First-principles data

Compound & Symmetry & System & Theory & Remark & Result \\
\hline
β-Si$_{3}$N$_{4}$(0001) with 6.0 × 10¹⁴ NH$_{2}$/cm² and 6.0 × 10¹⁴ NH/cm² & - & etch step (*N)2(*NH)SiBr + HF(g) + H2O(g) → (*N)2(*NH)SiF + HBr(g) + H2O(g) (HF replacing Br, with H2O as the proton's relay), 1.50 nm² supercell & r2SCAN+rVV10 & - & change in the cell's outward dipole (after the step, with any gaseous product gone, from the surface before the step) 0.05 e Å \\
otherwise H-covered Si(110) & - & band of the Si-Cl stretch of Cl bonded to Si (one mode per cell) at the reacting site before the step SiH2Cl* → SiH* + HCl(g) (at two bonded surface atoms (Ge-SiH2Cl and Ge-H)), 1.3 nm² cell & r2SCAN+rVV10 & - & harmonic wavenumber 531 cm-1; harmonic wavenumber with D in place of H 520 cm-1 \\
ScAl7N8 & Cm & As on Sc's site, an ordered alloy & hybrid DFT (HSE06) & - & distance from the As atom to its nearest neighbour, N (charge 0) 1.90 Å; displacement of the As atom from the lattice site (charge 0) 0.04 Å; distance from the As atom to its nearest neighbour, N (charge -2) 1.96 Å; displacement of the As atom from the lattice site (charge -2) 0.55 Å \\
surface reaction CH$_{2}$CHCHCH$_{2}$_ads → CH$_{2}$CHCHCH_ads + H_ads on single-crystal Mo(110) & - & - & RPBE//rev-vdW-DF2 & not checked against measurements & reaction energy (each species adsorbed separately) -0.38 eV \\
gas-phase electron-impact dissociative ionization HNCO + e⁻ → H⁺ + NCO + 2e⁻ & - & parent molecule: isocyanic acid & ωB97M-V//ωB97X-D3(BJ) & - & thermochemical threshold energy at 0 K 18.15 eV \\
SiH$_{2}$ adsorbed at the fluorinated (0001) face of α-Al$_{2}$O$_{3}$, 15.3 bridging F per square nanometre & - & molecular adsorption, coverage 0.73 nm⁻² & HSE06-D3//r2SCAN+rVV10 & not checked against measurements; at best metastable, as a reacted form is lower in r2SCAN+rVV10 & adsorption energy (negative if bound) -0.38 eV \\
aqueous half-reaction [SnCl2(OH)2(H2O)2] + 2 e⁻ ⇌ [SnCl2(OH)2]²⁻ + 2 H2O & - & - & r2SCAN-D4/SMD//B3LYP-D4 with no outer waters and a literature proton hydration energy & the same calculation in ωB97M-V/SMD missed its lab check; the method's mean absolute error on like measurements is 0.26 V & standard reduction potential vs SHE -0.22 V \\
dissociation of adsorbed SiH$_{3}$Cl into adsorbed SiH$_{2}$Cl and H on the Si-terminated (111) surface of C54-phase TiSi$_{2}$ with 8.8 preadsorbed Si atoms per nm² & - & 1.36 nm² surface supercell & harmonic transition-state theory on RPBE//rev-vdW-DF2 & - & log10 of the backward rate constant in s⁻¹ (300 °C, per site at unit coverages) -0.7; log10 of the reaction probability per collision from the gas (300 °C) -14.1 \\
atomic I adsorbed on Co/Si-terminated CoSi(100) & - & - & detailed balance with unit sticking on RPBE//rev-vdW-DF2 & the same calculation in rev-vdW-DF2 missed its lab check on binding energies & log10 of the desorption rate constant in s⁻¹ (200 °C) -9.0; log10 of the desorption rate constant in s⁻¹ (300 °C) -5.0; log10 of the desorption rate constant in s⁻¹ (400 °C) -2.2 \\
Si(001)–Si$_{4}$O$_{5}$N$_{2}$ interface & - & O atom (bonded to 3 Si at 1.74 to 1.80 Å; 0.1 Å from the defect's centre; 3.0 Å into the amorphous Si4O5N2 from the interface) at an N vacancy (charge +1; 3.0 Å into the amorphous Si4O5N2 from the interface) in a stack & PBEsol ΔSCF on HSE06 geometries & atoms' shifts narrowly missed their lab check; one small model of the interface; atoms move off their sites & core-level O 1s binding-energy shift (relative to the mean line inside the amorphous Si4O5N2 without the defect) 2.04 eV; initial-state part of the O 1s shift (relative to the mean line inside the amorphous Si4O5N2 without the defect) 2.57 eV; final-state (screening) part of the O 1s shift (relative to the mean line inside the amorphous Si4O5N2 without the defect) -0.53 eV \\
gas-phase dissociative electron attachment e⁻ + La(iPrCp) → La⁻ + iPrCp & - & - & B2GP-PLYP-D3(BJ)//ωB97X-D3(BJ) & not checked against measurements; a ground state's spin is unsure; an atom's spin-orbit lowering may be too small & thermochemical threshold energy at 0 K 3.95 eV \\
reaction PClBr$_{2}$(g) + e⁻ → PBr$_{2}$(g) + Cl⁻(g) & - & - & ωB97M-V//ωB97X-D3(BJ) & not checked against measurements & thermochemical threshold energy at 0 K -0.32 eV \\
CCHC adsorbed on Ru(0001) with an O precoverage of 9.8 nm⁻² & - & 1.02 nm² surface supercell & rev-vdW-DF2 & - & shortest bond from adsorbate C to surface Ru 2.00 Å; C-C bond length within the adsorbate 1.44 Å; C-H bond length within the adsorbate 1.10 Å \\
the sublimation Ti2(C10H15N)2(NMe2)4(s) → Ti2(C10H15N)2(NMe2)4(g) (C10H15N has SMILES [N-2]C12CC3CC(CC(C3)C1)C2) & - & molecular crystal, space group P21/c, 2 formula units per primitive cell & r2SCAN+rVV10//rev-vdW-DF2 & the same calculation in rev-vdW-DF2 missed its lab check on differences between like compounds & static sublimation energy (no vibrations) 182.4 kJ/mol; sublimation enthalpy at 298 K (estimated as the static energy minus 2RT) 177.4 kJ/mol \\
β-Ga$_{2}$O$_{3}$ & - & N$_{\mathrm{O}}$ defect, charge -1, at a 4-fold site of O, Cs symmetry, local vibrational mode: the only one, mainly a stretch of Ga-N & PBEsol at r2SCAN's lattice & its lab check passed, but had no case like this; may lie within the host's longitudinal optical band & harmonic wavenumber 818 cm-1 \\
amorphous SiO2 with 4.1 OH per nm² & - & Cl atom (bonded to In; one of 2 alike) of intact adsorbed InCl3, coverage 0.69 per nm² & HSE06 ΔSCF on r2SCAN+rVV10 geometries & not checked against measurements; one small patch, and a learned potential made the glass; the surface is metastable, as it has a lower form & core-level Cl 2p3/2 binding-energy shift (relative to Cl bonded to In in gaseous InCl3) -1.25 eV \\
the gas-phase dissociative ionization e⁻ + GaMe(OH) → Ga(OH)⁺ + CH3 + 2 e⁻ & - & - & PBE0-D3(BJ)//ωB97X-D3(BJ) & not checked against measurements & thermochemical threshold energy at 0 K 10.45 eV \\
B2 AlNi & - & Zr$_{\mathrm{Ni}}$ defect & DFT-PBEsol & not checked against measurements & relaxation volume 16.3 Å³; slope of the formation energy with tensile biaxial strain in the (001) plane -122 meV/%; slope of the formation energy with tensile strain under uniaxial stress along [100] -37 meV/% \\
substrate-free HfO$_{2}$ film 6 cation layers thick, cut parallel to the (100) plane of the monoclinic P21/c crystal & - & 27 Å² surface cell, 1 HCl added to each of the top and bottom faces & one-shot HSE06 on r2SCAN+rVV10 orbitals and geometries & not checked against measurements & surface energy (mean of both faces, relative to the crystal and free HCl at 0 K) 0.72 J/m²; energy relative to the bulk monoclinic (P21/c) phase and free HCl at 0 K 203.5 meV per cation; energy change from the bare film (per HCl taken up, negative if favorable) -1.879 eV \\
amorphous Ga-Zn oxide (Ga:Zn = 1:1) & - & Zn atom (neighbours O at 1.91, 1.94 and 2.03 Å; H at 1.64 Å; nearest metal Zn at 2.99 Å; 1.64 Å from the defect) at an O vacancy holding one H (charge -1; as H on metal; the missing O was bonded to 2 Ga and 2 Zn; nearest metals Ga at 1.3 Å, Zn at 1.8 Å, Zn at 2.1 Å, Zn at 3.2 Å and Zn at 3.4 Å) & DFT (r2SCAN) & not checked against measurements; a learned potential made the glass; metals trap two of the electrons, and in HSE06 such forms are almost never as stable as charge +1; without the cell's charged background, about 0.2 eV higher per unit of positive charge; with the core hole its sign may differ & initial-state Zn 1s binding-energy shift (relative to its element's mean in the defect-free film) -0.10 eV; initial-state Zn 1s binding-energy shift (relative to the same atom without the defect) 0.45 eV \\
In-Zn-O in the amorphous phase (In:Zn at. ratio 1:5) & - & Zn atom (bonded to 5 O; 3.53 Å from the defect) at interstitial H (charge -1; as a hydroxyl; nearest metals In at 2.3 Å, Zn at 2.4 Å, Zn at 2.5 Å, Zn at 2.5 Å and Zn at 2.6 Å) & DFT (r2SCAN) & such values missed their lab check; a learned potential made the glass; metals trap two of the electrons, and in HSE06 such forms are almost never as stable as charge +1; the sign means little, as η is near 1 & quadrupole coupling C_Q of ⁶⁷Zn 21.8 MHz; field-gradient asymmetry η 0.99 \\
Al-terminated RuAl(100) surface with one Al atom at 5.8 Å depth replaced by Nb & - & - & r2SCAN+rVV10 on rescaled rev-vdW-DF2 geometries & the same calculation in rev-vdW-DF2 missed its lab check on pure metals & substitution energy (Nb taken from solid Nb, Al returned to solid Al) -0.27 eV \\
amorphous 1:1:2 indium-gallium-zinc oxide & - & Zn atom (neighbours O at 1.87, 1.99, 2.02 and 2.03 Å; nearest metal Zn at 2.95 Å; 4.84 Å from the defect) at an O vacancy holding one H (charge 0; as H on metal; the missing O was bonded to 2 Ga and 1 Zn; nearest metals In at 1.9 Å, Zn at 2.2 Å, Ga at 2.7 Å, In at 3.0 Å and Ga at 3.1 Å) & LAK on r2SCAN geometries & a learned potential made the glass; it may ionize in a larger cell; this form is never the stable one in HSE06 & net s spin on the atom (in its PAW sphere) 0.004 electrons; net p spin on the atom (in its PAW sphere) 0.003 electrons; net d spin on the atom (in its PAW sphere) 0.003 electrons \\
octafluorocyclobutane adsorbed on amorphous InGaZnO4 with 6.9 OH per nm² & - & coverage 0.86 per nm², intact & rev-vdW-DF2//r2SCAN+rVV10 & not checked against measurements; one small patch, and a learned potential made the glass; the surface is metastable, as it has a lower form & adsorption energy (negative if bound) -0.41 eV \\
TS geometry for migration of atomic hydrogen into the CoSi$_{2}$(111) surface terminated by Si & - & 2.0 H/nm², most stable subsurface site at depth ≤ 2.58 Å ↔ most stable site at depth 2.58–5.16 Å & rev-vdW-DF2 & - & largest displacement of a host atom 0.41 Å; strain energy of the host lattice 0.59 eV \\
N dangling bond (backed by two Si) near the interface of nitrided SiO2 on Si0.75Ge0.25(110) strained to Si & - & 0.3 Å into the amorphous SiO2 from interface 2, total charge 0, reaction: N• + H2 → N-H + H & LC-ωPBE & one path at one site in one model; the released atom ends up bonded, not free; not checked against measurements & reverse barrier 1.70 eV \\
gas-phase reaction BMe3 → BMe2 + Me & - & - & ωB97M-V//PBE0-D3(BJ) & not checked against measurements & bond dissociation enthalpy at 298 K 439.2 kJ/mol; Gibbs energy of reaction at 298 K and 1 bar 390 kJ/mol; Gibbs energy of reaction at 500 K and 1 bar 355 kJ/mol; Gibbs energy of reaction at 700 K and 1 bar 320 kJ/mol \\
the gas-phase ion-pair formation e⁻ + Si(NMe2)3(NEtMe) → Si(NMe2)3⁻ + NEtMe⁺ (rearranged) + e⁻ & - & - & ωB97M-V//ωB97X-D3(BJ) & not checked against measurements & thermochemical threshold energy at 0 K 8.38 eV \\
lithium- and hafnium-codoped wurtzite GaN, with 2.08% and 4.17% of cation sites occupied, respectively & - & zero stress, one Ga$_{45}$Hf$_{2}$LiN$_{48}$ special quasirandom structure (SQS) & DFT (LDA) & the same calculation in r2SCAN+rVV10 missed its lab check & optical permittivity perpendicular to c 5.77; optical permittivity along c 5.97 \\
In-Zn-O in the amorphous phase (In:Zn at. ratio 1:1) & - & In atom (bonded to 6 O at 2.12 to 2.62 Å), pristine structure from quench run 3 & LAK on r2SCAN geometries & such values missed their lab check, which had only other elements; a learned potential made the glass & quadrupole coupling C_Q of ¹¹⁵In -220 MHz \\
aqueous-phase hydrolysis of the In-As linkage by water in the In(OH)$_{2}$(H$_{2}$O)-AsH$_{2}$ cluster representing InAs & - & neat H₂O, hydrolytic route, 3 added explicit H₂O & r2SCAN-D4/SMD//B3LYP-D4 & this method missed its lab check; the metal has fewer neighbors than in many solids, so may react far more easily than its film; the metal may hold too few waters; ωB97M-V's barriers on metals are below measured ones & Gibbs energy barrier at 25 °C (largest rise from the reactants or any minimum reached first) 88.5 kJ/mol; log10 of the Eyring rate per bond in s⁻¹ (25 °C, in pure water) -2.7 \\
gaseous GeCl2 & - & name: germanium dichloride & B2GP-PLYP-D3(BJ)//ωB97X-D3(BJ) & not checked against measurements & adiabatic ionization energy 10.08 eV; vertical electron affinity 1.14 eV; adiabatic electron affinity 1.42 eV; anion vertical detachment energy 1.62 eV \\